{"compound": "WMoSe4", "space_group": "#164", "system": "Vac_{Se}, 2d position, fractional coordinates 1/3, 2/3, 0.44", "method": "r2SCAN+rVV10 with HSE06 band edges", "transition level above valence band (0/-1) [eV]": 0.89, "transition level below conduction band (0/-1) [eV]": 0.49}